Q: What does r²SCAN+rVV10//rev-vdW-DF2 give for the dissociation of Al(acac)* into Al* and acac* on Ru(101̄5) (acac: acetylacetonate) (remark: this method puts whole depositions too far uphill)?
A: The reaction energy for separately adsorbed reactants and products is 0.39 eV.